Computed values

Within HISS, RaS2 (space group C2/c) is found to have a Debye temperature (elastic) of 174.2 K. Within PBEsol, orthorhombic PdRb2F3Cl (space group No. 38) is found to have a Debye temperature (elastic) of 189.3 K. Within HISS, tetragonal NaBZrO4 (space group No. 82) is found to have a Debye temperature (elastic) of 425.4 K. orthorhombic Nb2WHfC4 (space group No. 47) was studied in PBEsol, where its Debye temperature (elastic) equals 644.1 K. Hf6Nb2WIn3 (space group Cmmm) was studied in r²SCAN, where its Debye temperature (elastic) equals 269.7 K. trigonal CdTlSbCl6 (space group No. 149) was studied in PBEsol, where its Debye temperature (elastic) equals 128.2 K. Within PET-MAD-S 1.6 (machine-learned potential), monoclinic Ra2Rb2S3 (space group No. 12) is found to have a Debye temperature (elastic) of 156.0 K. Within PBEsol, tetragonal NbFr2SeCl5 (space group No. 107) is found to have a Debye temperature (elastic) of 113.0 K. BeZn3S4 (space group I-42m) was studied in SG4, where its Debye temperature (elastic) equals 403.8 K. NaIrTe2 (space group P-3m1) was studied in SG4, where its Debye temperature (elastic) equals 212.2 K. tetragonal ordered Sc0.5In0.5N (space group No. 129) was studied in SOGGA11, where its Debye temperature (elastic) equals 649.5 K. monoclinic InK2Cl5 (space group No. 5) was studied in CAM-B3LYP+SOC, where its Debye temperature (elastic) equals 129.6 K. hexagonal Zr2Ta (space group No. 191) was studied in HSE06, where its Debye temperature (elastic) equals 264.5 K. Fr2PIBr4 (space group I4mm) was studied in PET-MAD-S 1.6 (machine-learned potential), where its Debye temperature (elastic) equals 108.1 K. Within PET-OMat-S (machine-learned potential), monoclinic ordered AlP0.25As0.75 (space group No. 12) is found to have a Debye temperature (elastic) of 420.2 K. Within HSE06, tetragonal ordered W0.5Mo0.5Pt (space group No. 123) is found to have a Debye temperature (elastic) of 401.7 K.